When cubic GaSb (1 1 0) (10.8 Å thick film) is calculated with DFT (PBEsol), the CBM depth below vacuum is 4.07 eV. Measurements on it find an electron affinity of 4.06 eV (single crystal, (110) face, photoelectric threshold minus gap).
When InAlO3 (11-20) (R3c) (5.2 Å thick film) is calculated with DFT (PBE), the calculated electronic band gap is 1.68 eV.
When the (110) surface of tetragonal SiS2 (I-42d) (7.6 Å film) is calculated with DFT (PBE), the E_vac − E_VBM is 6.76 eV.
When the (110) surface of half-Heusler NbRuSb (F-43m) (8.7 Å film) is calculated with HSE06@PBE, the calculated electronic band gap is 0.50 eV.
We ran DFT (PBE) on a neutral Ag-on-Pt antisite in PtAgCu3 (R3m) (35-atom cell, from the pure elements) and found that its formation enthalpy is 0.63 eV.
When substitutional silicon on the phosphorus site (next to 3 Ga and 1 In) in InGa2P2As (P3m1) (12.5% Si doping) is calculated with PBE+D3, the calculated max. energy gap near EF is 0.722 eV and the calculated electronic gap between occupied and empty levels is 0.000 eV.
We ran DFT (PBE) on a sheet of CdCl2 (R-3m) (1 layer) and found that its CBM depth below vacuum is 4.04 eV.
When HfSnS2Se2 (P2/m) is calculated with MACE-MPA-0+D3(BJ) (machine-learned potential) (remark: without LO-TO splitting), the maximum zone-center phonon frequency (no LO-TO splitting) is 290 1/cm.
When a nanosheet of ordered Mo0.25W0.75Te2 is calculated with hybrid DFT (HSE06), the CBM depth below vacuum is 3.35 eV.
We ran PBE+U on cubic Ag2O (Pn-3m) (remark: doubtful) and found that its longitudinal wave speed cL in a polycrystal is 3.359 km s⁻¹, its polycrystalline shear wave velocity is 0.539 km s⁻¹ and its θD from elastic constants is 69.03 K. Experiment gives Ag2O (Pn-3m) a Debye temperature of 90 K.
We ran SevenNet-0 (machine-learned potential) on ordered CuIn0.5Ga0.5O2 (P-3m1) and found that its cell volume per atom is 12.8 Å3/atom.
We ran DFT (r2SCAN) on ordered Hg0.5Zn0.5Se0.5Te0.5 (11-20) (R3m) (6.6 Å thick film) (remark: doubtful: it includes the strain energy of another functional's geometry) and found that its surface energy σ is 0.18 J/m2.